First-principles data

Q: What does GGA-PBEsol give for SrHOBr [P63mc]?
A: The K_0 is 37 GPa.